orthorhombic YMoN3 (yttrium molybdenum nitride) (space group Pmc2_1, No. 26), (010) surface plane, 11.8 Å film / HSE12s / calculated band gap: 2.08 eV
rhombohedral tetraaluminium tricarbide, C-site Br (5-fold site), 1 in 27 / DFT (r2SCAN) / a-axis lattice constant: 3.372 Å / cell parameter along the c axis: 25.09 Å / average distance from the impurity site to the 5 nearest atoms: 2.518 Å / relative change in mean atomic volume: 2.807 %
cubic CrMn2Si (chromium manganese silicide) (space group Fm-3m, No. 225), (110) surface plane, 5.9 Å film / DFT (LDA) (remark: doubtful) / density of states within about 0.2 eV of the Fermi energy: 0.895 states/eV per atom / near-EF spin polarization: -19.26 % / highest spin moment of any atom: 1.424 μB
tetragonal SrCuGaSi2 (strontium copper gallium silicide) (space group I-4m2, No. 119), neutral C at an interstitial site, 25-atom cell / hybrid DFT (HSE06) / density of states within about 0.4 eV of the Fermi energy: 0.230 states/eV per atom
(010)-oriented monoclinic intermetallic CaMg3Zn surface (space group P2_1/m, No. 11), 8.5 Å film / HISS (remark: doubtful: it includes the strain energy of another functional's geometry) / surface energy γ: 0.73 J/m²
tetragonal intermetallic Y5Cu4Ga (space group P4/mmm, No. 123) / DFT-PBEsol (remark: without LO-TO splitting) / highest phonon wavenumber at q = 0 (without LO–TO splitting): 172 cm^-1
Ta2MoO6 (space group P42/mnm), (001) surface, 4.3 Å film / vdW-DF-cx (remark: doubtful: it includes the strain energy of another functional's geometry) / surface energy γ: 2.38 J/m²
orthorhombic AgCu2PS4 (space group Pmn2_1, No. 31), Cu-site Pd, 25% Pd / PBEsol+DMFT / largest persistent d-electron local moment in the paramagnet: 0.106 μB / highest instantaneous on-site magnetic moment of the d electrons: 0.572 μB
(110)-oriented tetragonal intermetallic TiNb2Ru3 surface (space group P4/mmm, No. 123), 10.7 Å film / DFT (LDA) / density of states within about 0.2 eV of the Fermi energy: 0.930 states/eV per atom
(010)-oriented monoclinic K2HOBr surface (space group P2_1/m, No. 11), 6.3 Å film / DFT (r2SCAN) / surface energy γ: 0.30 J/m²
trigonal intermetallic Mg3La3AuIn2 (space group P31m, No. 157), neutral missing La atom, 27-atom cell, from the pure elements / optB86b-vdW (remark: doubtful: it includes the strain energy of another functional's geometry) / defect formation enthalpy ΔHf: 3.02 eV
galena (lead monosulfide) (space group Fm-3m, No. 225), (110) surface plane, 8.3 Å film / DFT-PBEsol / CBM depth below vacuum: 3.37 eV; vs experiment: PbS (Fm-3m): electron affinity 4.6 eV (300 K)